DFT results

formula, symmetry, system, functional, result
TmNi2RuBe2, Cmmm, "(021) surface, no spin", r²SCAN, surface energy 2.4 J/m2
α-MoB (001) on a cubic CaO (100) substrate, -, -, r²SCAN+rVV10, shortest distance across 2.02 Å; interface dipole 2.27 eV
hexagonal WC (11-20) on a hexagonal Sm (0001) substrate, -, -, r²SCAN+rVV10, work of separation 3.63 J/m²; shortest distance across 2.35 Å; contact potential 1.32 eV
Hf2ScBiO8, P2, -, GGA-PBEsol, density 8.28 g/cm³